formula & space group & functional & heat of formation [eV per atom] \\
\hline
SnGeC10 & P3m1 & r2SCAN meta-GGA & 0.87 \\